Computed values

compound  system  theory  remark  ¹⁷O QCC (C_Q) [MHz]
a-InGaZnO (In:Ga:Zn = 4:2:3)  O atom (bonded to 1 In, 1 Ga and 2 Zn; 3.80 Å from the defect) at interstitial H (charge +1; as a hydroxyl; nearest metals Ga at 2.4 Å, Zn at 2.5 Å, In at 2.5 Å, Zn at 2.7 Å and In at 2.7 Å)  HSE06 on r²SCAN geometries  such values missed their lab check; a learned potential made the glass  2.60